crystal & space group & system & method & remark & result \\
\hline
diamond cubic Si & - & pair made of a substitutional gold atom and an iron interstitial, charge 0, spin 3/2, about Cs symmetry, nucleus: Si with 4 Si at 2.34 to 2.41 Å and 1 Fe at 2.40 Å, 2.4 Å from the atom with the most spin, mean of 2 alike & DD-PBE0 on HSE06 geometries & - & net spin within the atom's Voronoi cell 0.063 electrons \\
monoclinic HfO2 & P21/c & F on O's site next to Y on Hf's site, charge -1, spin 1/2, on the O site with 3 Hf at a mean 2.08 Å, about C1 symmetry, nucleus: Hf with 7 O at 2.05 to 2.24 Å, 3.37 Å from the atom with the most spin & r²SCAN on HSE06 geometries & - & net spin within the atom's Voronoi cell 0.033 electrons \\
4H-SiC & P6₃mc & pair made of an aluminum-on-silicon substitution and a beryllium-on-silicon substitution, 4H polytype, charge -1, spin 1, on the hexagonal site of Si and the hexagonal site of Si, about C1 symmetry, nucleus: Si with 4 C at 1.84 to 1.90 Å, 1.87 Å from the atom with the most spin & hybrid DFT (HSE06) & the ground state is unsure & net spin within the atom's Voronoi cell 0.006 electrons; spin-up minus spin-down s occupation in the atom's PAW sphere -0.003 electrons; integrated p spin density inside the atomic PAW sphere -0.005 electrons; atomic d spin population ρ_d (PAW sphere) 0.010 electrons \\